First-principles data

Ba₂Pd₈P (space group Amm2)
functional: r2SCAN
unscreened intraband plasma energy: 2.88 eV
smallest principal value of unscreened ħω_p: 1.71 eV
lowest plasmon frequency: 23.15 eV
α_s (opaque sample): 45 %
visible light transmittance of a 10 nm film: 26 %
spectral width of the hyperbolic regime: 0.00 eV

Tm₃Ir (space group Pnma)
functional: r2SCAN
unscreened intraband plasma energy: 2.13 eV
smallest principal value of unscreened ħω_p: 2.00 eV
lowest plasmon frequency: 13.76 eV
LSPR quality factor −ε′/ε″ (λ = 633 nm): 0.01
α_s (opaque sample): 46 %
visible light transmittance of a 10 nm film: 30 %

ZrTiGa6 (space group P4/mmm)
functional: r2SCAN
unscreened intraband plasma energy: 6.80 eV
lowest plasmon frequency: 15.18 eV
LSPR quality factor −ε′/ε″ (λ = 633 nm): 0.11
α_s (opaque sample): 33 %
visible light transmittance of a 10 nm film: 22 %
spectral width of the hyperbolic regime: 0.00 eV

Ta2WMo2Si3 (space group Ibam)
functional: r2SCAN
unscreened intraband plasma energy: 2.85 eV
smallest principal value of unscreened ħω_p: 2.40 eV
lowest plasmon frequency: 22.12 eV
α_s (opaque sample): 40 %
visible light transmittance of a 10 nm film: 19 %
spectral width of the hyperbolic regime: 0.00 eV

Cu4ScS4 (space group I-42m)
functional: r2SCAN
unscreened intraband plasma energy: 2.28 eV
lowest plasmon frequency: 18.38 eV
α_s (opaque sample): 75 %
visible light transmittance of a 10 nm film: 82 %
spectral width of the hyperbolic regime: 0.00 eV
average interband dielectric loss factor ε″ over the 800–2500 nm band: 2.3

Zr3Au4 (space group I4/mmm)
functional: r2SCAN
unscreened intraband plasma energy: 3.46 eV
smallest principal value of unscreened ħω_p: 1.81 eV
lowest plasmon frequency: 12.63 eV
α_s (opaque sample): 48 %
visible light transmittance of a 10 nm film: 19 %
spectral width of the hyperbolic regime: 0.00 eV

Y₃RhPt₂In₂Sn (space group Amm2)
functional: r2SCAN
unscreened intraband plasma energy: 3.62 eV
smallest principal value of unscreened ħω_p: 2.82 eV
lowest plasmon frequency: 13.75 eV
α_s (opaque sample): 49 %
visible light transmittance of a 10 nm film: 24 %
spectral width of the hyperbolic regime: 0.00 eV

Gd₆FeBi₂ (space group P6̄2m)
functional: r2SCAN+rVV10
unscreened intraband plasma energy: 1.58 eV
smallest principal value of unscreened ħω_p: 1.39 eV
lowest plasmon frequency: 13.45 eV
α_s (opaque sample): 55 %
visible light transmittance of a 10 nm film: 34 %
spectral width of the hyperbolic regime: 0.00 eV

Ni5RhZn4 (space group P4/mmm)
functional: r2SCAN
unscreened intraband plasma energy: 5.47 eV
smallest principal value of unscreened ħω_p: 5.41 eV
lowest plasmon frequency: 12.39 eV
LSPR quality factor −ε′/ε″ (λ = 633 nm): 0.62
α_s (opaque sample): 33 %
visible light transmittance of a 10 nm film: 27 %

Sr₂Ag₄SnBi₃ (space group P4̄m2)
functional: r2SCAN+rVV10
unscreened intraband plasma energy: 3.55 eV
smallest principal value of unscreened ħω_p: 1.68 eV
lowest plasmon frequency: 11.26 eV
α_s (opaque sample): 46 %
visible light transmittance of a 10 nm film: 32 %
spectral width of the hyperbolic regime: 0.39 eV

YScAu4Ga2 (space group R-3m)
functional: r2SCAN
unscreened intraband plasma energy: 5.73 eV
smallest principal value of unscreened ħω_p: 5.40 eV
lowest plasmon frequency: 12.51 eV
LSPR quality factor −ε′/ε″ (λ = 633 nm): 1.1
α_s (opaque sample): 30 %
visible light transmittance of a 10 nm film: 34 %

Sc₆PdGe₂ (space group P6̄2m)
functional: r2SCAN
unscreened intraband plasma energy: 2.01 eV
smallest principal value of unscreened ħω_p: 1.20 eV
lowest plasmon frequency: 14.25 eV
α_s (opaque sample): 50 %
visible light transmittance of a 10 nm film: 33 %
spectral width of the hyperbolic regime: 0.00 eV

BaZn₄Ge₃ (space group P4/mmm)
functional: r2SCAN
unscreened intraband plasma energy: 3.29 eV
smallest principal value of unscreened ħω_p: 3.09 eV
lowest plasmon frequency: 12.92 eV
α_s (opaque sample): 44 %
visible light transmittance of a 10 nm film: 20 %
spectral width of the hyperbolic regime: 0.00 eV

V₄AlC₂P (space group P6̄m2)
functional: r2SCAN
unscreened intraband plasma energy: 3.07 eV
smallest principal value of unscreened ħω_p: 1.70 eV
lowest plasmon frequency: 21.87 eV
α_s (opaque sample): 46 %
visible light transmittance of a 10 nm film: 23 %
spectral width of the hyperbolic regime: 0.00 eV

La₂RhPdGe₄ (space group Amm2)
functional: r2SCAN
unscreened intraband plasma energy: 4.44 eV
smallest principal value of unscreened ħω_p: 2.47 eV
lowest plasmon frequency: 13.09 eV
α_s (opaque sample): 45 %
visible light transmittance of a 10 nm film: 31 %
spectral width of the hyperbolic regime: 0.00 eV

La₂Mg₄NiPd (space group Amm2)
functional: r2SCAN
unscreened intraband plasma energy: 3.13 eV
smallest principal value of unscreened ħω_p: 2.14 eV
lowest plasmon frequency: 11.10 eV
LSPR quality factor −ε′/ε″ (λ = 633 nm): 0.34
α_s (opaque sample): 38 %
visible light transmittance of a 10 nm film: 23 %

LaCoGeSi₂ (space group I4mm)
functional: r2SCAN
unscreened intraband plasma energy: 3.47 eV
smallest principal value of unscreened ħω_p: 3.17 eV
lowest plasmon frequency: 15.94 eV
α_s (opaque sample): 44 %
visible light transmittance of a 10 nm film: 19 %
spectral width of the hyperbolic regime: 0.00 eV

SrIr2Ga2B (space group P4/mmm)
functional: r2SCAN
unscreened intraband plasma energy: 3.47 eV
smallest principal value of unscreened ħω_p: 3.35 eV
lowest plasmon frequency: 14.95 eV
α_s (opaque sample): 55 %
visible light transmittance of a 10 nm film: 35 %
spectral width of the hyperbolic regime: 0.00 eV

CaCoB₄ (space group Pbam)
functional: r2SCAN
unscreened intraband plasma energy: 1.90 eV
smallest principal value of unscreened ħω_p: 1.62 eV
lowest plasmon frequency: 20.00 eV
α_s (opaque sample): 56 %
visible light transmittance of a 10 nm film: 26 %
spectral width of the hyperbolic regime: 0.00 eV

Zr₄PdSn (space group P4/mcc)
functional: r2SCAN
unscreened intraband plasma energy: 2.82 eV
smallest principal value of unscreened ħω_p: 2.19 eV
lowest plasmon frequency: 15.18 eV
LSPR quality factor −ε′/ε″ (λ = 633 nm): 0.14
α_s (opaque sample): 42 %
visible light transmittance of a 10 nm film: 27 %

La₁₂Rh₆In (space group Im3̄)
functional: r2SCAN
unscreened intraband plasma energy: 2.23 eV
lowest plasmon frequency: 10.42 eV
LSPR quality factor −ε′/ε″ (λ = 633 nm): 0.18
α_s (opaque sample): 41 %
visible light transmittance of a 10 nm film: 27 %
average interband dielectric loss factor ε″ over the 800–2500 nm band: 41

ErNi₂Ge₂ (space group I4/mmm)
functional: r2SCAN
unscreened intraband plasma energy: 5.04 eV
smallest principal value of unscreened ħω_p: 4.52 eV
LSPR quality factor −ε′/ε″ (λ = 633 nm): 0.06
α_s (opaque sample): 44 %
visible light transmittance of a 10 nm film: 41 %
average interband dielectric loss factor ε″ over the 800–2500 nm band: 24

CaPtZn2 (space group Pnma)
functional: r2SCAN
unscreened intraband plasma energy: 3.70 eV
smallest principal value of unscreened ħω_p: 3.00 eV
lowest plasmon frequency: 11.83 eV
LSPR quality factor −ε′/ε″ (λ = 633 nm): 0.36
α_s (opaque sample): 40 %
visible light transmittance of a 10 nm film: 33 %

ordered Hf₀.₅Ti₀.₅Ir₃ (space group P4/mmm)
functional: r2SCAN
unscreened intraband plasma energy: 5.73 eV
smallest principal value of unscreened ħω_p: 5.63 eV
α_s (opaque sample): 39 %
visible light transmittance of a 10 nm film: 13 %
spectral width of the hyperbolic regime: 0.00 eV
average interband dielectric loss factor ε″ over the 800–2500 nm band: 33

PdAu₂Sn₆ (space group C2/m)
functional: r2SCAN
unscreened intraband plasma energy: 4.16 eV
smallest principal value of unscreened ħω_p: 4.01 eV
lowest plasmon frequency: 12.36 eV
LSPR quality factor −ε′/ε″ (λ = 633 nm): 0.28
α_s (opaque sample): 31 %
visible light transmittance of a 10 nm film: 14 %

Ta₆Mn₅Ru (space group Immm)
functional: r2SCAN
unscreened intraband plasma energy: 4.29 eV
smallest principal value of unscreened ħω_p: 4.21 eV
lowest plasmon frequency: 22.59 eV
α_s (opaque sample): 45 %
visible light transmittance of a 10 nm film: 11 %
spectral width of the hyperbolic regime: 0.00 eV

TaReSi (space group Ima2)
functional: r2SCAN
unscreened intraband plasma energy: 1.79 eV
smallest principal value of unscreened ħω_p: 1.51 eV
lowest plasmon frequency: 23.46 eV
α_s (opaque sample): 46 %
visible light transmittance of a 10 nm film: 14 %
spectral width of the hyperbolic regime: 0.00 eV

Pt₂Cu₃Zn (space group Cmmm)
functional: r2SCAN
unscreened intraband plasma energy: 6.14 eV
smallest principal value of unscreened ħω_p: 5.98 eV
LSPR quality factor −ε′/ε″ (λ = 633 nm): 0.41
α_s (opaque sample): 34 %
visible light transmittance of a 10 nm film: 24 %
spectral width of the hyperbolic regime: 0.00 eV

Hf₅P₂Te₄ (space group R3̄m)
functional: r2SCAN+rVV10
unscreened intraband plasma energy: 2.13 eV
smallest principal value of unscreened ħω_p: 0.90 eV
lowest plasmon frequency: 18.85 eV
α_s (opaque sample): 49 %
visible light transmittance of a 10 nm film: 30 %
spectral width of the hyperbolic regime: 0.00 eV

Ag₅Zn₂Ga₅ (space group C2/m)
functional: r2SCAN
unscreened intraband plasma energy: 5.96 eV
smallest principal value of unscreened ħω_p: 5.04 eV
lowest plasmon frequency: 11.37 eV
LSPR quality factor −ε′/ε″ (λ = 633 nm): 1.1
α_s (opaque sample): 21 %
visible light transmittance of a 10 nm film: 17 %

Pt₄AgZn₈ (space group Pmm2)
functional: r2SCAN
unscreened intraband plasma energy: 5.74 eV
smallest principal value of unscreened ħω_p: 4.52 eV
lowest plasmon frequency: 13.20 eV
LSPR quality factor −ε′/ε″ (λ = 633 nm): 0.65
α_s (opaque sample): 33 %
visible light transmittance of a 10 nm film: 31 %

V₄MoSn (space group P4/mmm)
functional: r2SCAN
unscreened intraband plasma energy: 2.55 eV
smallest principal value of unscreened ħω_p: 1.46 eV
lowest plasmon frequency: 20.15 eV
α_s (opaque sample): 40 %
visible light transmittance of a 10 nm film: 15 %
spectral width of the hyperbolic regime: 0.00 eV